Simulation summary

With hybrid DFT (HSE06), we obtain for the N-Ga pair (N_O–Ga_Sn) in rutile SnO₂ (charge -1, spin 1/2, about C2v symmetry, nucleus: Sn with 6 O at 2.04 to 2.07 Å, 4.76 Å from the atom with the most spin) (remark: the isotropic part lacks core polarization) an isotropic ¹¹⁹Sn hyperfine coupling constant A_iso of 28.4 MHz and an anisotropic ¹¹⁹Sn hyperfine coupling constant b (A∥ = a + 2b) of 0.72 MHz.